Calculated properties

With DD-RSH-CAM, we obtain for triclinic C14H20MnN2O10 (#2) a net magnetization of 0.11 Bohr magnetons per atom.
With r2SCAN meta-GGA, we obtain for tetragonal KMnF3 (#140) (-3% uniaxial strain along [001]) (remark: not the ground state) a net magnetization of 1.00 Bohr magnetons per atom.
Calculations on tetragonal CaNiO2 (#123) with LDA+U yield a net magnetization of 0.00 Bohr magnetons per atom.
Calculations on trigonal HfWVTe6 (#156) with rev-vdW-DF2 yield a net magnetization of 0.14 Bohr magnetons per atom.
With LDA+SOC, we obtain for tetragonal TiMnPd6 (#123) a net magnetization of 0.51 Bohr magnetons per atom.
Calculations on Mg2ZnCoF8 (P-1) with DFT (PBEsol) yield a net magnetization of 0.25 Bohr magnetons per atom.
With DFT-LDA, we obtain for ZrCo4Cu (F-43m) (spins parallel) a net magnetization of 0.54 Bohr magnetons per atom.
With BEEF-vdW, we obtain for tetragonal TiMnAu6 (#123) a net magnetization of 0.79 Bohr magnetons per atom.
Calculations on VAu5Ag2 (I4/mmm) with HSE06 hybrid DFT yield a net magnetization of 0.33 Bohr magnetons per atom.
With r2SCAN meta-GGA, we obtain for trigonal Y3TiAl2O9 (#164) a net magnetization of 0.05 Bohr magnetons per atom.
Calculations on trigonal Ce2S2Te (#164) with DFT (PBEsol) yield a net magnetization of 0.40 Bohr magnetons per atom.
With r2SCAN meta-GGA, we obtain for orthorhombic Cr2Ru3Rh3Cd4 (#47) (remark: doubtful) a net magnetization of 0.36 Bohr magnetons per atom.